DFT results

one gallium atom on an unsupported 1H-WS2 monolayer with two neighbouring columns of sulfur removed / r2SCAN+rVV10 (remark: not checked against measurements) / through-sheet diffusion barrier from where the atom lands: 1.79 eV